Calculated properties

compound & symmetry & case & theory & result \\
\hline
tetragonal ZnSc$_{2}$ZrN$_{4}$ & I$\bar{4}$, No. 82 & - & r²SCAN & lowest optical phonon at the zone centre (negative if imaginary) 164.2 cm⁻¹ \\
orthorhombic Hg$_{4}$MgZnSe$_{4}$Te$_{2}$ & C222, No. 21 & - & revPBE0 & volume 30 Å³/atom \\
CsNbO3 & P4mm & - & TASK & calculated smallest direct gap 3.534 eV \\
Hf4N & Pm-3m & -2.25% uniaxial strain along [001], other dimensions held & HSE03 & calculated band gap 0.0 eV \\